Simulation summary

When C3 Sc4 in I-43d is calculated with M06-HF, the computed energy band gap is 5.21 eV.
When F2 I4 Pb1 Tl2 in I4/mmm is calculated with DFT (LDA) (remark: doubtful: the gap is so narrow that the bands may be inverted), the directionally averaged hole effective mass (harmonic mean) is 0.935 m0.
We ran WC on ordered Sr0.25Ca0.75O in Pm-3m and found that its Poisson's ratio ν_H in the Hill approximation is 0.227, its longitudinal acoustic velocity (polycrystalline average) is 7.284 km s⁻¹, its S-wave velocity of the polycrystalline material is 4.331 km s⁻¹ and its θ_D from the mean sound velocity is 585.1 K.
We ran M06-SX on Bi1 O2 Se1 Y1 in Cmcm and found that its computed energy band gap is 2.53 eV.
We ran DFT-PBEsol on Ir1 Ni2 Pt1 Sc2 in C2/c ([001]–[010] shear strain: +1.12%) and found that its electronic DOS in a window of about ±0.4 eV centered on the Fermi energy is 0.861 states/eV per atom, its energy relative to the unstrained structure is 0.470 meV atom⁻¹ and its shear component of the stress tensor is 0.901 GPa.
When Cu1 F1 Pb1 Se1 in P4/nmm is calculated with DFT-HSE06, the E_form is -1.15 eV per atom.
We ran N12 on Zr3WSe6 in R-3 and found that its E_form is -0.98 eV per atom.
When Be1 Cu1 Ga1 Se3 in Cc ((001) plane strained biaxially by -1%) is calculated with GLLB-SC (remark: doubtful), the directionally averaged hole effective mass (harmonic mean) is 0.374 m0.
When Cd2SeTe in R3m is calculated with DFT-r2SCAN, the elastic constant C33 is 73.56 GPa, the elastic constant C44 is 12.55 GPa, the Poisson's ratio ν_H in the Hill approximation is 0.354, the longitudinal acoustic velocity (polycrystalline average) is 3.400 km s⁻¹, the S-wave velocity of the polycrystalline material is 1.618 km s⁻¹ and the θ_D from the mean sound velocity is 170.7 K.
We ran PET-OMat-S (machine-learned potential) on Ag4CuIn3 in P3m1 and found that its cell volume per atom is 19.7 A^3/atom.
We ran SOGGA11-X on Ag3 P1 Se4 in Pmn2_1 and found that its computed minimum direct band gap is 3.321 eV.
When Gd1 Mn1 Ru1 Sn2 in I-4m2 is calculated with PET-OMat-S (machine-learned potential), the E_form is -0.24 eV per atom.
We ran MACE-MPA-0+D3(BJ) (machine-learned potential) on Al1 As1 S1 Se3 in P1 and found that its bulk modulus is 23 GPa.
We ran DFT-r2SCAN on Sc3RhIr2Ge3 in Amm2 (on the lattice of Sc3RhCo2Ge3) and found that its electronic DOS in a window of about ±0.2 eV centered on the Fermi energy is 0.294 states/eV per atom.
We ran TASK on Br5 Cs2 Li2 Na1 in P1 and found that its electron effective mass m* is 0.43 m0.
We ran MACE-MPA-0 (machine-learned potential) on Al4 Ir1 Lu2 Ni1 in Amm2 ((010) plane strained biaxially by +3%) and found that its energy relative to the unstrained structure is 11.77 meV atom⁻¹ and its mean in-plane stress σ_∥ (positive = tensile) is 3.345 GPa.
We ran DFT-r2SCAN on Fe1 Zn6 in Fm-3m (under biaxial strain of +3% in the (111) plane, other dimensions fixed) and found that its electronic DOS in a window of about ±0.2 eV centered on the Fermi energy is 0.381 states/eV per atom, its spin polarization ratio near the Fermi energy is -12.69 %, its energy relative to the unstrained structure is 17.11 meV atom⁻¹ and its mean in-plane stress σ_∥ (positive = tensile) is 5.375 GPa.
We ran optB88-vdW on MgHfCu4 in F-43m and found that its cell volume per atom is 14.4 A^3/atom.
When Ge4 Ir8 Li3 Mg1 in I4/mmm is calculated with DFT-HSE06, the electronic DOS in a window of about ±0.4 eV centered on the Fermi energy is 0.168 states/eV per atom.
We ran MACE-MPA-0 (machine-learned potential) on Ta3Cr2Mo4 in P-3m1 and found that its elastic constant C44 is 110.5 GPa, its Poisson's ratio ν_H in the Hill approximation is 0.363, its longitudinal acoustic velocity (polycrystalline average) is 5.664 km s⁻¹, its S-wave velocity of the polycrystalline material is 2.627 km s⁻¹ and its θ_D from the mean sound velocity is 352.5 K.
We ran SevenNet-0 (machine-learned potential) on Cu2 Ge1 Y2 in Cmmm and found that its cell volume per atom is 19.5 A^3/atom.
We ran DFT-PBEsol on Ba5 O1 Sb2 Se1 in P4/mmm and found that its elastic constant C33 is 71.17 GPa, its elastic constant C44 is 17.12 GPa, its Poisson's ratio ν_H in the Hill approximation is 0.262, its longitudinal acoustic velocity (polycrystalline average) is 3.546 km s⁻¹, its S-wave velocity of the polycrystalline material is 2.014 km s⁻¹ and its θ_D from the mean sound velocity is 202.2 K.
When C26H34N4 in P-1 (under 3 GPa) is calculated with HSE06+D3, the electron effective mass m* is 1.66 m0.
When Ni2PdSn2 in P3m1 (+0.5% biaxial strain in the (0001) plane) is calculated with DFT-HSE06, the computed energy band gap is 0.00 eV.
We ran DFT-PBEsol on Ag3 Hf1 Na1 Te4 in P-43m and found that its directionally averaged hole effective mass (harmonic mean) is 0.458 m0, its G_Hill is 5.23 GPa, its modulus of elasticity (Hill average) is 14.89 GPa, its elastic constant C11 is 47.69 GPa and its elastic constant C12 is 25.57 GPa.
We ran r²SCAN+rVV10 on TaPdTe4 in Cm (+0.5% biaxial strain in the (100) plane) and found that its cell parameter a is 14.06 Å, its unit-cell parameter b is 3.837 Å, its unit cell dimension c is 6.519 Å, its volumetric mass density is 8.249 g/cm3, its average nearest-neighbour interatomic distance is 2.706 Å and its shortest center-to-vertex distance in the Pd coordination polyhedron is 2.711 Å.
When Ge6Si5C3 in Cm (+1% uniaxial strain along [001]) is calculated with AM05, the electronic DOS in a window of about ±0.4 eV centered on the Fermi energy is 0.076 states/eV per atom.
We ran DFT-HSE06 on Ag2 Cd1 S3 Si1 Te1 in Cm ((001) plane strained biaxially by +2.4%) and found that its cell volume per atom is 24.9 A^3/atom.
We ran BEEF-vdW on Sr3Ca3Zn2 in P2/m (remark: doubtful: it includes the strain energy of another functional's geometry) and found that its E_form is -0.11 eV per atom.
When NO2 in P-1 (at 1.5 GPa) is calculated with AK13 (remark: doubtful), the electron effective mass m* is 4.70 m0.
When C1 N6 O1 in Pnma ((001) plane strained biaxially by +1.5%) is calculated with rev-vdW-DF2 (remark: doubtful), the directionally averaged hole effective mass (harmonic mean) is 3.404 m0.
When C8H6CrS4 in P-1 is calculated with rVV10, the bulk modulus is 10 GPa.